DFT results

| formula | symmetry | system | theory | remark | result |
|---|---|---|---|---|---|
| orthorhombic Ni2AuZn | Pmmn | - | DFT-PBEsol | - | bulk modulus B 184 GPa |
| hexagonal Y3CuAl5 | P-62m | (10-10)-oriented surface, film thickness 18.1 Å | DFT-HSE06 | doubtful: it includes the strain energy of another functional's geometry | surface energy 1.36 J/m2 |